DFT results

(112̄0)-oriented CuPt-ordered Ga₂PAs surface, 6.0 Å film by LDA → electron affinity 4.95 eV
(110)-oriented GeSiO₄ surface [I4₁md, tetragonal], 4.3 Å film by PBEsol → electron affinity 5.58 eV
(112̄0)-oriented Ga₂Al₂SbAs₃ surface [R3m, rhombohedral], 10.4 Å film by PBE0 → electron affinity 3.78 eV
(100)-oriented ZrTiO₄ surface [C2/m, monoclinic], 10.1 Å film by revPBE → electron affinity 3.54 eV
WS2, sheet by HSE03 → electron affinity 3.87 eV
(101̄1)-oriented LuInO₃ surface [R3̄, rhombohedral], 9.2 Å film by RPBE → electron affinity 3.50 eV
(100)-oriented In₃P₂As surface [I4̄m2, tetragonal], 8.5 Å film by PBE → electron affinity 4.06 eV
(001)-oriented NaSbO₂ surface [C2/c, monoclinic], 8.7 Å film by PBEsol → electron affinity 2.92 eV